Calculated properties

With DFT-PBE, we obtain for NbVCN (P3m1) (-1.5% biaxial strain in the (11-20) plane) a strain perpendicular to the (112̄0) plane of 0.948 %.